Compound; Space group; Case; Theory; Density of states within about 0.4 eV of the Fermi level [states/eV per atom]
Sc3Cu4Ge4; Immm; lithium dopant on a copper site (LiCu), 12.5% Li doping; r²SCAN+SOC; 0.238
Pt3Au; Cmmm; zinc dopant on a gold site (ZnAu), 1 out of 8; DFT-PBEsol; 1.065
Ni5Ga2Si; I4/mmm; neutral silicon-on-nickel antisite defect (SiNi) (next to 8 Ni and 4 Si), calculated in a cell of 32 atoms; hybrid DFT (HSE06); 0.367
MgY4Rh5; P4/mmm; hafnium dopant on an yttrium site (HfY) (14-fold site), 1 out of 16; DFT-PBEsol; 0.432